First-principles data

Q: What does LAK on r2SCAN geometries give for an O atom (neighbours Ga at 1.99 Å (which has 5 O), Zn at 2.00 Å (4 O), In at 2.27 Å (6 O), In at 2.44 Å (6 O); H at 2.19 Å; 2.2 Å from the defect) at interstitial H (charge 0; as H on metal; nearest metals Zn at 1.7 Å, Ga at 2.2 Å, Ga at 2.7 Å, In at 2.9 Å and Zn at 3.2 Å) in amorphous InGaZnO4 (cooled at 3 K/ps) (remark: a learned potential made the glass; this form is never the stable one in HSE06)?
A: The net s spin on the atom (in its PAW sphere) is 0.009 electrons and the net p spin on the atom (in its PAW sphere) is 0.202 electrons.

Task: estimate the r2SCAN+rVV10 result for a C atom (in C5H5Mg; bonded to H, 2 C and Mg; one of 5 alike) of reacted MgCp2 (split into C5H5Mg (on O) and C5H5 (on Si)) on amorphous SiO2 after drying, with 1.4 free OH/nm² and exposed, strained Si centers (θ = 0.69 nm⁻²) (remark: one small patch, and a learned potential made the glass; the surface is metastable, as it has a lower form; other products may be lower).
Answer: bond length C-H 1.08 Å, bond length C-C 1.42 Å, bond length C-Mg 2.31 Å and height above the adsorbate-free surface's top heavy atom 2.8 Å

Task: estimate the LDA on r2SCAN+rVV10 geometries result for a vacuum-separated HfO2 (101) slab containing 8 cation planes and constructed from the nonpolar orthorhombic structure (space group Pbcn) (bare slab, Miller indices for a 4.9 × 5.7 × 5.2 Å cell) (remark: not checked against measurements).
Answer: surface energy (mean of both faces) 1.8 J/m², energy relative to the bulk monoclinic (P21/c) phase 748.7 meV per cation, energy of the crystal that it was cut from relative to the bulk monoclinic (P21/c) phase 184.9 meV per cation and magnitude of the difference between its faces' vacuum levels 0.00 eV

Q: What does DFT-PBEsol give for a single Mo adatom on the Ru_0.75Mn_0.25 top layer of Ru(0001) (remark: the same calculation in r2SCAN+rVV10 missed its lab check on metal adatoms; the added element's arrangement is assumed)?
A: The adsorption energy from the free atom (negative if bound) is -6.210 eV.